{"formula": "BeMoN2", "sg": "P63mc", "xc": "an optimally tuned hybrid (PBE-based, with a spin-orbit correction)", "calculated excess of the least direct gap over the band gap, by the optimally tuned hybrid [eV]": 0.10}
{"formula": "Al2ScN3", "sg": "Cmc21", "xc": "an optimally tuned hybrid (PBE-based)", "calculated excess of the least direct gap over the band gap, by the optimally tuned hybrid [eV]": 0.00, "tuned share of exact exchange at short range [%]": 25.6, "spread of the Wannier function that it's tuned on [Å²]": 1.51}
{"formula": "B2AsP", "sg": "I-42d", "xc": "an optimally tuned hybrid (PBE-based, with a spin-orbit correction)", "calculated excess of the least direct gap over the band gap, by the optimally tuned hybrid [eV]": 0.19}
{"formula": "Rb3As9P2", "sg": "Pbcn", "xc": "an optimally tuned hybrid (PBE-based, with a spin-orbit correction)", "calculated excess of the least direct gap over the band gap, by the optimally tuned hybrid [eV]": 0.00}
{"formula": "Be2TeSe", "sg": "I-42d", "xc": "an optimally tuned hybrid (PBE-based, with a spin-orbit correction)", "calculated excess of the least direct gap over the band gap, by the optimally tuned hybrid [eV]": 0.00}
{"formula": "ScCa2NaO4", "sg": "Cmmm", "xc": "an optimally tuned hybrid (PBE-based)", "calculated excess of the least direct gap over the band gap, by the optimally tuned hybrid [eV]": 0.10, "tuned share of exact exchange at short range [%]": 28.4, "spread of the Wannier function that it's tuned on [Å²]": 1.13}
{"formula": "LiBO2", "sg": "Pca21", "xc": "an optimally tuned hybrid (PBE-based)", "calculated excess of the least direct gap over the band gap, by the optimally tuned hybrid [eV]": 0.30, "tuned share of exact exchange at short range [%]": 36.9, "spread of the Wannier function that it's tuned on [Å²]": 0.78}
{"formula": "Sc6Si10O29", "sg": "C2", "xc": "an optimally tuned hybrid (PBE-based)", "calculated excess of the least direct gap over the band gap, by the optimally tuned hybrid [eV]": 0.23, "tuned share of exact exchange at short range [%]": 35.0, "spread of the Wannier function that it's tuned on [Å²]": 0.91}
{"formula": "ordered CdSe0.25S0.75", "sg": "I-42m", "xc": "an optimally tuned hybrid (PBE-based, with a spin-orbit correction)", "calculated excess of the least direct gap over the band gap, by the optimally tuned hybrid [eV]": 0.00}
{"formula": "Bi2S3", "sg": "C2/m", "xc": "an optimally tuned hybrid (PBE-based, with a spin-orbit correction)", "calculated excess of the least direct gap over the band gap, by the optimally tuned hybrid [eV]": 0.05}
{"formula": "Cu3K2S2Br", "sg": "R-3m", "xc": "an optimally tuned hybrid (PBE-based, with a spin-orbit correction)", "calculated excess of the least direct gap over the band gap, by the optimally tuned hybrid [eV]": 0.00}
{"formula": "AlGaGeSiAs2", "sg": "P3m1", "xc": "an optimally tuned hybrid (PBE-based, with a spin-orbit correction)", "calculated excess of the least direct gap over the band gap, by the optimally tuned hybrid [eV]": 0.02}
{"formula": "cubic BAs", "xc": "an optimally tuned hybrid (PBE-based, with a spin-orbit correction)", "calculated excess of the least direct gap over the band gap, by the optimally tuned hybrid [eV]": 2.11}
{"formula": "MgP4", "sg": "P41212", "xc": "an optimally tuned hybrid (PBE-based)", "calculated excess of the least direct gap over the band gap, by the optimally tuned hybrid [eV]": 0.01, "tuned share of exact exchange at short range [%]": 20.9, "spread of the Wannier function that it's tuned on [Å²]": 2.05}
{"formula": "Ru3Hf2Sb2", "sg": "R3m", "xc": "an optimally tuned hybrid (PBE-based, with a spin-orbit correction)", "calculated excess of the least direct gap over the band gap, by the optimally tuned hybrid [eV]": 0.02}
{"formula": "GaGeSe", "sg": "R-3m", "xc": "an optimally tuned hybrid (PBE-based, with a spin-orbit correction)", "calculated excess of the least direct gap over the band gap, by the optimally tuned hybrid [eV]": 0.00}
{"formula": "VTcN4H4", "sg": "Pmma", "xc": "an optimally tuned hybrid (PBE-based, with a spin-orbit correction)", "calculated excess of the least direct gap over the band gap, by the optimally tuned hybrid [eV]": 0.33}
{"formula": "La2O4", "sg": "C2/m", "xc": "an optimally tuned hybrid (PBE-based, with a spin-orbit correction)", "calculated excess of the least direct gap over the band gap, by the optimally tuned hybrid [eV]": 0.13}
{"formula": "Cu2ZnBr4", "sg": "I-42m", "xc": "an optimally tuned hybrid (PBE-based, with a spin-orbit correction)", "calculated excess of the least direct gap over the band gap, by the optimally tuned hybrid [eV]": 0.00}
{"formula": "V4Ba2KSi2N11", "sg": "P4bm", "xc": "an optimally tuned hybrid (PBE-based, with a spin-orbit correction)", "calculated excess of the least direct gap over the band gap, by the optimally tuned hybrid [eV]": 0.23}
{"formula": "HgI2O6", "sg": "P21", "xc": "an optimally tuned hybrid (PBE-based, with a spin-orbit correction)", "calculated excess of the least direct gap over the band gap, by the optimally tuned hybrid [eV]": 0.01}
{"formula": "chalcopyrite AgGaSe2", "sg": "I-42d", "xc": "an optimally tuned hybrid (PBE-based, with a spin-orbit correction)", "calculated excess of the least direct gap over the band gap, by the optimally tuned hybrid [eV]": 0.00}
{"formula": "PdIBr", "sg": "I-4", "xc": "an optimally tuned hybrid (PBE-based, with a spin-orbit correction)", "calculated excess of the least direct gap over the band gap, by the optimally tuned hybrid [eV]": 0.27}
{"formula": "Mo2V2O11", "sg": "P1", "xc": "an optimally tuned hybrid (PBE-based, with a spin-orbit correction)", "calculated excess of the least direct gap over the band gap, by the optimally tuned hybrid [eV]": 0.37}